Calculated properties

InGaZnO4 (amorphous, quench rate = 270 K/ps), Zn atom (bonded to 4 O; 3.55 Å from the defect) at an O vacancy holding two H (charge +2; as one H on metal and a hydroxyl; the missing O was bonded to 2 In and 1 Ga; nearest metals Ga at 1.8 Å, In at 2.4 Å, Zn at 2.9 Å, In at 3.0 Å and In at 3.7 Å) by DFT (r2SCAN) (remark: not checked against measurements; a learned potential made the glass; without the cell's charged background, about 0.2 eV higher per unit of positive charge; with the core hole its sign may differ) => initial-state Zn 1s core-level binding energy shift relative to the Zn average in the defect-free film 0.43 eV, initial-state contribution to the Zn 1s binding energy shift, referenced to the same atom with no defect present 0.26 eV